trigonal MgCd₂ZnS₄ (P3m1), -1.2% strain applied along the [112̄0] axis by PBE → strain energy 0.522 meV/atom, uniaxial stress (tension positive) -0.625 GPa